formula; system; method; remark; ¹⁷O QCC (C_Q) [MHz]
amorphous ternary oxide containing indium and zinc in a mole ratio of 1 to 5; "O atom (bonded to 1 In and 3 Zn; 3.99 Å from the defect) at interstitial H (charge -1; as a hydroxyl; nearest metals Zn at 2.4 Å, Zn at 2.5 Å, Zn at 2.5 Å, Zn at 2.6 Å and Zn at 2.7 Å)"; HSE06 on r2SCAN geometries; "such values missed their lab check; a learned potential made the glass; metals trap two of the electrons, and in HSE06 such forms are almost never as stable as charge +1; includes a lasting rearrangement of the glass"; 1.98